DFT results

r2SCAN with semicore states run on low-density amorphous structure of InGaZnO4 at 5.53 grams per cubic centimetre, Zn atom (bonded to 4 O at 1.94 to 1.98 Å), quenched sample no. 6, free of defects (remark: such values missed their lab check; a learned potential made the glass) finished: ⁶⁷Zn quadrupole coupling constant (C_Q) = -8.3 MHz
LAK on r2SCAN geometries run on amorphous mixed oxide of indium, gallium and zinc in the atomic proportions 2:1:1, Zn atom (bonded to 5 O; 3.55 Å from the defect) at interstitial H (charge -1; as H on metal; nearest metals In at 1.8 Å, Zn at 1.9 Å, Zn at 1.9 Å, Zn at 2.3 Å and Ga at 3.2 Å) (remark: such values missed their lab check; a learned potential made the glass; usually not the lowest form at this charge) finished: ⁶⁷Zn quadrupole coupling constant (C_Q) = -24.8 MHz
HSE06 on r2SCAN geometries run on amorphous mixed oxide of indium, gallium and zinc in the atomic proportions 1:1:4, Zn atom (bonded to 4 O; 3.66 Å from the defect) at an O vacancy (charge 0; the missing O was bonded to 1 Ga and 2 Zn; nearest metals Zn at 1.5 Å, Ga at 1.6 Å, Zn at 1.8 Å, Zn at 3.4 Å and In at 3.6 Å) (remark: such values missed their lab check; a learned potential made the glass) finished: ⁶⁷Zn quadrupole coupling constant (C_Q) = -12.9 MHz
DFT-r2SCAN run on amorphous In-Ga-Zn oxide (In:Ga:Zn = 1:3:2), Zn atom (bonded to 4 O at 1.93 to 2.04 Å), defect-free, quenched sample 1 (remark: such values missed their lab check; a learned potential made the glass) finished: ⁶⁷Zn quadrupole coupling constant (C_Q) = 31.8 MHz, ηQ = 0.51